Simulation summary

Formula & Symmetry & System & Theory & Remark & Result \\
\hline
rocksalt MgS & - & (001) face, 7.8 Å thick film & DFT-LDA & doubtful: it includes the strain energy of another functional's geometry & surface energy 0.6 J/m2 \\
ordered Ge0.1875Si0.8125 & P1, No. 1 & Ga on the Si site (site 4 of 13), substituted fraction x = 1/26 & DFT (PBE) & doubtful: it includes the strain energy of another functional's geometry & ΔE_sub 0.5 eV \\
YInGa4Sc2N8 & I-4m2, No. 119 & - & DFT (PBEsol) & - & heat of formation -0.8 eV per atom \\
ordered In0.6Al0.4As & R3m, No. 160 & (11-20) face, 8.4 Å thick film & r2SCAN+rVV10 & - & valence band maximum below the vacuum level 5.4 eV \\
alpha-Al & - & (110) face, 14.2 Å thick film & DFT (PBE) & - & DOS within ~0.2 eV of E_F 0.428 states/eV per atom \\
ordered Sn0.5Si0.5O2 & P21, No. 4 & (001) face, 9.4 Å thick film & DFT (PBEsol) & - & EA 5.7 eV \\
Al3PAs2 & Cc, No. 9 & (010) face, 17.9 Å thick film & revPBE & doubtful: it includes the strain energy of another functional's geometry & surface energy 0.7 J/m2 \\
Zn2SnGeO6 & R3, No. 146 & - & DFT (PBE) & - & ⟨ε_∞⟩ 4.714; isotropically averaged refractive index n(λ → ∞) 2.171 \\
Sc2InCu3O6 & C2/m & - & DFT (PBEsol) & - & heat of formation -2.0 eV per atom \\
GeSSe & P3m1, No. 156 & free-standing 2D crystal, 2-layer & r2SCAN meta-GGA & doubtful & EA 5.5 eV \\
Lu3ScOs8 & P3m1, No. 156 & - & r2SCAN meta-GGA & - & crystal density 16.90 g/cm3; mean NN distance 2.725 Å; cell length a 5.214 Å; length of lattice vector c 8.729 Å; average nearest-neighbor distance around Lu (CN = 16) 3.115 Å; average nearest-neighbor distance around Sc (CN = 16) 3.106 Å \\
MgTiO3 & - & neutral Ti antisite on the Mg site in a sheet, cell size N_atoms = 30 & r2SCAN meta-GGA & doubtful & WF 2.3 eV \\